Calculated properties

HSE06 on r2SCAN geometries predicts that an O atom (bonded to 2 In and 2 Ga at 1.89 to 2.47 Å) in amorphous In-Ga-Zn-O (In:Ga:Zn = 2:2:1) (pristine, quenched model 4) (remark: such values missed their lab check; a learned potential made the glass) has a ¹⁷O QCC (C_Q) of 3.16 MHz.